| Crystal | Space group | System | Method | Ground-state Bader charge of Te [e] | Δq_Bader(Te) relative to the pristine bulk [e] |
|---|---|---|---|---|---|
| zinc-blende CdTe | F-43m | vacancy of Te next to interstitial H, charge +1, atom: Te with 4 Cd at 2.76 to 2.87 Å, 4.7 Å from the defect | r²SCAN | -0.58 | 0.02 |